PBEsol predicts that GaHgInSe<sub>4</sub> (Aem2) (at 2 GPa) has a longest Se–neighbour distance in the first coordination sphere of 2.656 Å and a relative volume change of -4.915 %.
PBE+D3(BJ) predicts that ordered MoSe<sub>0.25</sub>S<sub>1.75</sub> (Cm) (+2.25% biaxial strain in the (001) plane) has a longest Se–neighbour distance in the first coordination sphere of 2.533 Å and a strain component in the direction normal to (001) of -0.893 %.
PBEsol predicts that CuSSeV (Pmm2) has a longest Se–neighbour distance in the first coordination sphere of 2.416 Å.
PBEsol gives Cd<sub>5</sub>HgSe<sub>6</sub> (Cm) (-2.4% uniaxial strain along [100]) a longest Se–neighbour distance in the first coordination sphere of 2.653 Å and a mean transverse strain ε<sub>trans</sub> of 0.879 %.
rev-vdW-DF2 gives Ge<sub>4</sub>S<sub>2</sub>SeTe (Pm) (-2% uniaxial strain along [100]) a longest Se–neighbour distance in the first coordination sphere of 2.612 Å and a mean transverse strain ε<sub>trans</sub> of 0.649 %.
PBEsol predicts that ordered CrSe<sub>0.5</sub>Te<sub>0.5</sub> (Pmn2<sub>1</sub>) (+1.6% uniaxial strain along [100]) has a longest Se–neighbour distance in the first coordination sphere of 2.609 Å and a mean transverse strain ε<sub>trans</sub> of -0.697 %.
PBE predicts that IMnSbSe<sub>2</sub> (C2/m) (+3% biaxial strain in the (001) plane) has a longest Se–neighbour distance in the first coordination sphere of 2.889 Å and a strain component in the direction normal to (001) of -2.088 %.
rev-vdW-DF2 predicts that ordered Sn<sub>0.5</sub>Ge<sub>0.5</sub>Se (Pmc2<sub>1</sub>) (-0.75% biaxial strain in the (001) plane) has a longest Se–neighbour distance in the first coordination sphere of 2.849 Å and a strain component in the direction normal to (001) of 0.292 %.